- Tl4InI5 (Immm), (010) surface, 13.7 Å film: PET-OMAD-S (machine-learned potential) surface energy 0.07 J/m2
- Hf2TiC2 (hafnium titanium carbide) (C2/m), (010) surface, 9.2 Å thick layer: r²SCAN+SOC (remark: doubtful: it includes the strain energy of another functional's geometry) surface energy 1.83 J/m2
- Nb2Te3 (niobium telluride) (C2/m), (100) surface, 6.2 Å thick layer: r2SCAN meta-GGA (remark: doubtful: the reference from which the result counts may be unsound) surface energy 0.06 J/m2
- K2RbH2F (I4/mmm), neutral missing H atom (v_H), 30 atoms per supercell, pure elements as reference: DFT (PBEsol) defect formation energy 1.05 eV
- CdZn2S2Se (P63mc), neutral S vacancy (next to 4 Zn), 48-atom cell, from the pure elements: PET-OMat-S+D3(BJ) (machine-learned potential) defect formation energy 3.75 eV
- MgZnV2O6 (magnesium zinc vanadium oxide) (Amm2): DFT-LDA calculated band gap 0.45 eV
- HNiOF (R3m), neutral missing H atom (v_H), 28-atom host supercell: DD-PBE0 (remark: doubtful) calculated widest gap near the Fermi level 3.049 eV
- MgCdSe2 (magnesium cadmium selenide) (I-42d): PBEsol+D3(BJ) (remark: doubtful: it includes the strain energy of another functional's geometry) energy of formation -0.81 eV/atom
- MgZn3O4 (magnesium zinc oxide), (100)-oriented film, roughly 11 Å in thickness, outermost Zn sites occupied by Sn: HSE06 hybrid DFT electron affinity 2.82 eV
- Zn3Mo2O9 (P21/m), Ag substituting for Mo (site 2 of 2), 1 in 4: HSE06 hybrid DFT calculated widest gap near the Fermi level 2.654 eV, calculated gap between filled and empty levels 0.935 eV, net spin moment of the cell 1 μB, largest spin moment on one atom 0.572 μB
- Al2PAs (P-6m2): MVS density of states within about 0.2 eV of the Fermi level 0.171 states/eV per atom, mean Fermi velocity 4.675 10⁵ m/s
- Pt5Cu intermetallic (Cmmm), (010) surface, 17.4 Å thick layer: r2SCAN meta-GGA surface energy 1.93 J/m2
- Ga4As3Bi (C2), Ge-on-As substitution (Ge_As) (site 1 of 2), site fraction 1/18: r²SCAN+SOC (remark: doubtful: it includes the strain energy of another functional's geometry) substitution energy 0.69 eV
- nickel cobalt sulfide (I4_1/amd), Sb-on-Ni substitution (Sb_Ni), site fraction 1/4: PET-OMat-S (machine-learned potential) substitution energy 1.97 eV
- In4P3Sb, (11-20) film, about 11 Å thick ({110} on the underlying cubic axes): r2SCAN meta-GGA electron affinity 3.97 eV
- NiLi2O6I (R3): vdW-DF2 density of states within about 0.4 eV of the Fermi level 0.273 states/eV per atom, spin polarisation near the Fermi level 77.61 %, largest spin moment on one atom 0.741 μB
- BaMg3 (P63/mmc), (10-11) surface, 8.2 Å film: HSE06 hybrid DFT (remark: doubtful: it includes the strain energy of another functional's geometry) surface energy 0.41 J/m2
- W4Mo intermetallic (I4/m), (100) surface, 10.6 Å thick layer: HISS work function 4.26 eV
- B2 cesium hydride: r²SCAN+D3(BJ) (remark: doubtful: it includes the strain energy of another functional's geometry) energy of formation -0.29 eV/atom; vs measured: CsH (rock-salt, Fm-3m): formation enthalpy = -54.2 kJ/mol (298 K)
- BaSr3Pt4In8 intermetallic (Cm): r2SCAN meta-GGA density of states within about 0.4 eV of the Fermi level 0.390 states/eV per atom
- PbBi2S4 (R-3m), sheet, 2 layers: rVV10 electron affinity 5.51 eV
- Ca5TaN4F2 (Amm2), neutral Ca vacancy (5-fold site), 36-atom cell: DFT (PBEsol) (remark: doubtful: a missing or small moment may come from starting with too little spin, or none) density of states within about 0.4 eV of the Fermi level 0.089 states/eV per atom
- La3InGe (lanthanum indium germanide) (Fmmm), (110) surface, 8.7 Å thick layer: r2SCAN meta-GGA surface energy 1.06 J/m2
- La2Au2Al (P4/mbm): SevenNet-l3i5 (machine-learned potential) (remark: doubtful: it relaxed to a cell whose proportions differ from the given one's by over 8%) volume 25.9 Å³/atom
- AlInAsSb (P3m1): HISS+SOC calculated smallest direct gap 0.414 eV
- CoCu6 intermetallic (R-3m), (10-11) surface, 10.8 Å thick layer: DFT (PBEsol) net moment 0.23 μB/atom
- Li2CaAg2As2 (R-3m): PET-OMAD-S (machine-learned potential) bulk modulus 54 GPa
- Ga2SnTe (gallium tin telluride) (I-42d): HISS+SOC calculated band gap 0.69 eV
- Zn2RbBO3Br2 (R32), neutral Zn on the Br site (Zn_Br), 36-atom host supercell: r²SCAN+D3(BJ)-ATM net spin moment of the cell 1 μB, largest spin moment on one atom 0.148 μB
- Mg3Y4Co2 intermetallic (P2/m): OFR2 (remark: doubtful: it includes the strain energy of another functional's geometry) energy of formation -0.14 eV/atom
- Fe2Pt2PdNi3 (P4mm), neutral Ni-on-Fe antisite (next to 4 Ni, 4 Pd and 4 Pt), 32-atom cell: DFT (PBEsol) density of states within about 0.4 eV of the Fermi level 0.989 states/eV per atom, spin polarisation near the Fermi level -47.08 %, net spin moment of the cell 33.46 μB, largest spin moment on one atom 3.138 μB
- Cd5Mg2S5Se2 (Cm), Cl-on-S substitution (Cl_S) (site 5 of 5), dopant: Cl, 20%: r2SCAN meta-GGA lattice constant a 13.81 Å, lattice constant b 4.180 Å, lattice constant c 12.94 Å, mean distance from the doped site to its 4 nearest neighbours 2.796 Å, change in volume per atom 4.079 %